Calculated properties

| Compound | Symmetry | System | experiment | Theory | Remark | Result |
|---|---|---|---|---|---|---|
| Ti6MoCu | I4/mmm | - | - | EAM (force field) | doubtful: it relaxed to a cell whose proportions differ from the given one's by over 8% | average volume per atom 16.8 Å3/atom |
| tetragonal strontium hafnate | I4/mcm | +1.5% uniaxial strain along [110] | - | PBEsol | - | electron band mass 0.62 m_e |
| chalcopyrite ZnSiP2 | I-42d | +0.8% biaxial strain in the (001) plane | unstrained ZnSiP2 (I-42d): hole mass = 0.4 m_e (300 K, Hall effect) | TASK | - | directionally averaged hole effective mass (harmonic mean) 0.303 m_e |
| Sr<sub>2</sub>PtCu | P6<sub>3</sub>/mmc | -1.5% biaxial strain in the (0001) plane | - | HSE06 | - | average volume per atom 32.1 Å3/atom |
| SrNi<sub>3</sub>O<sub>4</sub> | Pm-3n | - | - | r²SCAN | - | computed bandgap energy 0.00 eV |
| Na<sub>3</sub>Cu<sub>3</sub>Zn<sub>2</sub>NiO<sub>6</sub> | P31m | - | - | PBEsol | - | net spin moment 0.13 μB/atom |
| Sc<sub>2</sub>Ir | I4/mcm | - | - | r²SCAN | - | electronic DOS in a window of about ±0.2 eV centered on the Fermi energy 1.081 states/eV per atom |
| Mn<sub>2</sub>Fe<sub>3</sub>Co<sub>3</sub> | R-3m | - | - | PET-OMat-S (machine-learned potential) | - | Hill-averaged shear modulus G<sub>H</sub> 110.1 GPa; Young's modulus (Voigt–Reuss–Hill average) 250.5 GPa; C<sub>11</sub> 297.8 GPa; C<sub>12</sub> 27.42 GPa; C<sub>13</sub> -4.02 GPa; C<sub>33</sub> 407.2 GPa |
| germanium dioxide | I4<sub>1</sub>/amd | - | GeO2 (rutile, P42/mnm): band gap = 4.6 eV | DD-r²SCANH | - | computed direct gap E<sub>g</sub>,dir 6.681 eV |
| La<sub>4</sub>CoBi<sub>2</sub> | I4/mmm | - | - | BEEF-vdW | - | average volume per atom 33.0 Å3/atom |
| Mo<sub>2</sub>SnC | R3m | - | - | PET-OMat-S (machine-learned potential) | - | average volume per atom 14.9 Å3/atom |
| FeAl<sub>6</sub>Ge<sub>2</sub> | P-62m | - | - | PBEsol | - | lowest optical phonon frequency at Γ (imaginary shown as negative) 92.00 cm⁻¹ |
| TaNi<sub>3</sub> | Pm-3m | - | - | WC | - | electronic DOS in a window of about ±0.2 eV centered on the Fermi energy 1.973 states/eV per atom; Fermi velocity averaged over the Fermi surface 1.394 10⁵ m/s |
| Sr2VNbO6 | C2/m | spins alternating (010) planes | - | r²SCAN | - | computed bandgap energy 0.00 eV |
| Ca<sub>2</sub>CoTeO<sub>6</sub> | P2<sub>1</sub>/c | spins ferromagnetic | - | HSE06 | - | net spin moment 0.30 μB/atom |
| BaGaGeF | P4/nmm | - | - | WC | - | computed bandgap energy 0.00 eV |